Simulation summary

With TASK, we obtain for an O vacancy with 2 of its neighboring O swapped for 2 N, near the a-HfO₂/a-SiO₂ interface (1.2 Å into the amorphous HfO2 from interface 1) (remark: one site in one model; a metastable level in HSE06; involves a charge at which two N have bonded as N2 or its anion; the defect moves or rebonds away from this site; includes a wider rearrangement of the stack; the same calculation in HSE06 missed its lab check) a +3/+2 CTL referenced to the VBM of amorphous HfO₂ of 2.18 eV and a +2/+1 CTL referenced to the VBM of amorphous HfO₂ of 2.30 eV.
Calculations on interstitial O near the a-HfO₂/a-Al₂O₃ interface (5.1 Å into the amorphous Al2O3 from interface 2, bonded to 2 O at charge +2, bonded to 3 Al at charge -2) with TASK (remark: one site in one model; one charge is only metastable; the glass itself may hold the carrier; includes a wider rearrangement of the stack; the defect moves or rebonds away from this site; not converged with the cell's size; the same calculation in HSE06 missed its lab check) yield a -1/-2 CTL referenced to the VBM of amorphous HfO₂ of 0.16 eV.